Within PET-OMat-S (machine-learned potential), CaInP in P3m1 (remark: without LO-TO splitting) is found to have a top zone-centre optical mode of 245 cm⁻¹.